Calculated properties

When the gas-phase dissociative electron attachment e⁻ + AlCl2(OPh) → AlCl2 + OPh⁻ is calculated with r²SCAN-D4//ωB97X-D3(BJ) (remark: not checked against measurements), the thermochemical threshold energy at 0 K is 1.68 eV.
When the gas-phase dissociative electron attachment e⁻ + Si(O)MeCl → SiMeCl⁻ + O is calculated with PBE0-D3(BJ)//ωB97X-D3(BJ) (remark: not checked against measurements), the thermochemical threshold energy at 0 K is 5.08 eV.
We ran B2GP-PLYP-D3(BJ)//ωB97X-D3(BJ) on the gas-phase dissociative ionization e⁻ + NbF5(CO) → NbF5⁺ + CO + 2 e⁻ (remark: not checked against measurements) and found that its thermochemical threshold energy at 0 K is 13.60 eV.
We ran ωB97M-V//ωB97X-D3(BJ) on the gas-phase ion-pair formation e⁻ + MoCl(NMe2) → Mo(NMe2)⁺ + Cl⁻ + e⁻ (remark: not checked against measurements) and found that its thermochemical threshold energy at 0 K is 7.14 eV.
We ran CCSD(T)//ωB97X-D3(BJ) on the gas-phase dissociative electron attachment e⁻ + TiMe2 → TiMe + CH3⁻ (remark: not checked against measurements) and found that its thermochemical threshold energy at 0 K is 2.75 eV.
When the gas-phase electron-impact dissociative ionization e + FeOF2 → FeF2⁺ + O + 2e is calculated with r²SCAN-D4//ωB97X-D3(BJ) (remark: not checked against measurements; the double hybrid and the other functionals disagree), the thermochemical threshold energy at 0 K is 13.59 eV.
When the TaO + I⁻ channel of DEA to gaseous TaOI is calculated with ωB97M-V//ωB97X-D3(BJ) (remark: not checked against measurements; a ground state's spin is unsure), the thermochemical threshold energy at 0 K is -0.19 eV.
We ran PBE0-D3(BJ)//ωB97X-D3(BJ) on the gas-phase dissociative electron attachment e⁻ + TiF2(NMe2) → TiF(NMe2) + F⁻ (remark: not checked against measurements) and found that its thermochemical threshold energy at 0 K is 3.19 eV.